NbRb2Br6 (Fm-3m) | GGA-PBEsol | B_0 14 GPa
cubic Laves phase Ir2Sc, fixed UIr2 cell | PBEsol+D3(BJ) | B_0 210 GPa
La6SiC2I6 (C2/m) | SevenNet-l3i5+D3(BJ) (machine-learned potential) | B_0 27 GPa
MoV4Ti (Cmmm) | r²SCAN | B_0 185 GPa
Sn6AgCo (R-3) | LDA | B_0 69 GPa
Pb7S2Se2Te3 (C2/m) | PET-OMat-S (machine-learned potential) | B_0 40 GPa
TaLaSbO6 (P312), fixed LaRuSbO6 cell | CHGNet 0.3.0 (machine-learned potential) | B_0 126 GPa
Cd5OS4 (I-4m2) | MACE-MPA-0 (machine-learned potential) | B_0 58 GPa
wurtzite mercury selenide | PET-OMat-S (machine-learned potential) | B_0 39 GPa; vs experiment: HgSe (F-43m): bulk modulus 53.8 GPa
Cu2TlCsCl4 (I222) | PET-MAD-S 1.6+D3(BJ) (machine-learned potential) | B_0 14 GPa
CaAuAs (P-6m2) | r²SCAN | B_0 69 GPa
CoIr8 (I4/mmm) | PET-OMat-S (machine-learned potential) | B_0 312 GPa
PbTiMg2 (P4/mmm) | MACE-MPA-0 (machine-learned potential) | B_0 54 GPa
AgTi (Pm-3m) | LDA | B_0 136 GPa
Na2CdPbO4 (P2/m) | GGA-PBEsol | B_0 85 GPa
RhIrFe2Zr4 (P4/mmm) | PET-OMat-S (machine-learned potential) | B_0 157 GPa